Within r²SCAN+rVV10, CsRb4P4 (C2/m) is found to have a m_e* of 0.87 m_0. Cu2Ge(PO4)2(OH)2·4H2O (P21/c) was studied in r2SCAN, where its m_e* equals 23.00 m_0. CsAg2IBr2 (P21/m) was studied in r²SCAN+rVV10, where its m_e* equals 0.41 m_0. Within r²SCAN+rVV10, C18H10O3S3 (P-1) is found to have a m_e* of 4.90 m_0.